Task: estimate the r2SCAN ΔSCF on r2SCAN+rVV10 geometries result for a surface Ru atom (bonded to 6 Al and 4 Ru, and to O of the adsorbate; level with the adsorbate-free surface's top heavy atom) beside reacted NO (split into N (on Al and Ru) and O (on Al and Ru)) on bare (110) face of RuAl (1.00 nm⁻² coverage) (remark: its lab check passed, but had no case like this; other products may be lower).
Answer: ΔE_B(Ru 3d5/2) relative to the substrate line 0.02 eV, ΔBE_initial(Ru 3d5/2) vs. substrate peak 0.14 eV and Ru 3d5/2 final-state shift vs. the substrate line -0.12 eV